DFT results

Task: estimate the r2SCAN+rVV10 shifted to the HSE06 gap result for monoclinic Ga3ZrCl7 [Cm, monoclinic].
Answer: refractive index at 589 nm nearly normal to the bc plane 2.15, RI at 589 nm (along b) 2.21 and n at 589 nm along the indicatrix axis 3° from the crystallographic c axis 2.28

As measured, AuInTe2 (amorphous) has a refractive index of 3.8 (film, at 650 nm). As measured, AuInTe2 (chalcopyrite, I-42d) has a refractive index of 3.3 (film, at 650 nm).
Task: estimate the r2SCAN+rVV10 shifted to the HSE06 gap result for AuInTe2 [I-42m].
Answer: refractive index at 589 nm (E ⊥ c) 3.50 and refractive index n in the crystallographic c direction at λ = 589 nm 3.54

Q: What does r2SCAN+rVV10 shifted to the HSE06 gap give for C6H7NO6S2 [P-1]?
A: The refractive index for 589 nm light polarised at an angle of 21° to the a-axis is 1.65, the n at 589 nm along the indicatrix axis 29° from the crystallographic c axis is 1.84 and the principal refractive index at 589 nm (37° from b) is 1.85.

Experiment gives LiBr (cubic, Fm-3m) a refractive index of 1.783 (single crystal, at 589 nm, 298 K) and a refractive index of 1.778 (single crystal, at 1000 nm, 298 K).
Q: What does r2SCAN shifted to the HSE06 gap give for wurtzite lithium bromide?
A: The refractive index at 589 nm (E ⊥ c) is 1.68 and the refractive index n in the crystallographic c direction at λ = 589 nm is 1.69.